Calculated properties

Task: estimate the r2SCAN+rVV10 result for orthorhombic PtBa<sub>2</sub>As<sub>3</sub> (Fmmm).
Answer: electrons per atom (filled shells, Ba 5p) 6.0, band centre from the Fermi level (filled shells, Ba 5p) -13.46 eV, electrons per atom (filled shells, Pt 5d) 9.1, band centre from the Fermi level (filled shells, Pt 5d) -3.19 eV, electrons per atom (filled shells, As 4s) 1.8 and band centre from the Fermi level (filled shells, As 4s) -10.87 eV